Simulation summary

| formula | case | theory | remark | trace of the relaxation volume tensor for q = +2, E$_F$ at the VBM [Å^3] | relaxation volume for q = +2, E$_F$ at the CBM [Å^3] | linear strain dependence of the formation energy under in-plane biaxial tension on (001), defect charge +2, Fermi level pinned at the valence band edge [meV/%] | linear coefficient of E$_f$(ε) for uniaxial stress in the [100] direction, ε > 0 in tension, charge state +2, ε$_F$ at the VBM [meV/%] |
|---|---|---|---|---|---|---|---|
| monoclinic hafnia | Cu–La defect pair ($\mathrm{Cu_{i}}$–$\mathrm{La_{Hf}}$), lowest-energy configuration for each charge state | DFT (r2SCAN) | not checked against measurements | 22.6 | 24.4 | -389 | -152 |